DFT results

| formula | case | method | remark | result |
|---|---|---|---|---|
| aqueous HF attack breaking the Si-O bond of Si(CF3)(OH)2-OSiH3 (cluster model of a low-k dielectric film or a silane monolayer) | 1 M etchant, 3 more waters treated explicitly, associative channel | LC-ωPBE-D3(BJ)/SMD//B3LYP-D4 | this method missed its lab check | Gibbs energy change ΔG for forming the prereaction complex from the separated reactants at 25 °C 14.9 kJ/mol; free energy of activation from the separated reactants to the first transition state at 25 °C (Si–F bond formation with 2 hydrogen transfers) 31.8 kJ/mol; ΔG(INT1, adduct) at 25 °C relative to separated reactants 15.0 kJ/mol; ΔG(IM2) relative to isolated reactants (adduct, T = 25 °C) 30.8 kJ/mol; Gibbs free energy of the product complex relative to the separated reactants at 25 °C 23.3 kJ/mol |
| fluorinated β-Ga2O3(010), with 11.6 F per nm² | ligand transfer F* + GaCl3 → Cl* + GaFCl2, which hands Cl to a top Ga atom (originally bonded to 3 F and 2 O), 1.37 nm² cell | HSE06-D3(BJ)//r²SCAN+rVV10 | not checked against measurements; the ligand ends on another atom; the surface is metastable, as it has a lower form | ΔEr from the lowest-energy bound state found to the separated products 2.01 eV |
| amorphous In-Zn-O with In:Zn = 1:2 | In atom (bonded to 5 O; to 6 O without the defect; 2.49 Å from the defect) at an O vacancy (charge +2; the missing O was bonded to 2 In and 2 Zn; nearest metals Zn at 2.2 Å, In at 2.5 Å, Zn at 2.6 Å, In at 2.6 Å and Zn at 3.3 Å) | DFT-r2SCAN | such values missed their lab check, which had only other elements; a learned potential made the glass | ¹¹⁵In quadrupolar coupling constant C_Q 249 MHz; EFG tensor asymmetry 0.36 |
| amorphous InGaZnO4 of low density (5.24 g/cm³) | O atom (neighbours Zn at 1.93 Å (which has 3 O), In at 2.11 Å (5 O), In at 2.14 Å (5 O); 3.42 Å from the defect) at an O vacancy (charge +2; the missing O was bonded to 2 Ga and 1 Zn; nearest metals Ga at 2.2 Å, Zn at 2.3 Å, Ga at 2.6 Å, Zn at 3.0 Å and Ga at 3.3 Å) | r²SCAN with a full core hole | such values missed their lab check; a learned potential made the glass; the structure isn't a minimum in HSE06; includes a lasting rearrangement of the glass | O K-edge XANES onset shift (same atom, with defect minus without) -0.47 eV; change in oxygen K-edge X-ray absorption centroid energy from that of the same atom without the defect 0.15 eV |